Calculated properties

crystal; case; theory; remark; standard deviation σ of the entire In, Ga and H hyperfine pattern in ESR [mT]; standard deviation of the full EPR spectrum due to In, Ga and H hyperfine splittings excluding the largest-contributing nucleus [mT]; fractional spin participation ratio in a supercell of approximately 170 atoms
low-density a-InGaZnO4 (ρ = 5.53 g/cm³); "O vacancy (charge +1; the missing O was bonded to 2 In and 2 Zn; nearest metals In at 1.9 Å, In at 2.2 Å, Zn at 2.4 Å, Zn at 3.1 Å and Zn at 3.6 Å)"; HSE06 on r²SCAN geometries; "not checked against measurements; a learned potential made the glass; this form is never the stable one in HSE06"; 308.8; 112.6; 0.051